DFT results

Compound & Space group & Method & Result \\
\hline
Al₅AgPtSr & No. 44 & r2SCAN meta-GGA & total DOS at the Fermi energy calculated with SOC 0.26 per eV per atom \\
LiNp2F8 & C2/m & r2SCAN+U & volume 15.0 A^3/atom \\
Tl₂Rb₂GeO₄ & No. 11 & r2SCAN+rVV10 & in-plane m_e* 0.59 m_0; electron effective mass m_n* (density of states) 1.7 m_0; effective DOS N_c (T = 300 K) 5.7e+19 cm⁻³; spacing of the two lowest CBs 0.00 eV; effective mass (holes) 2.0 m_0; in-plane hole effective mass m*_h,∥ 2.4 m_0 \\
Pu₂CeRb₃Se₆ & No. 12 & r2SCAN+rVV10 & energy separation to the next valence band of the same spin 0.39 eV; depth of the opposite-spin valence-band top below the VBM 1.63 eV \\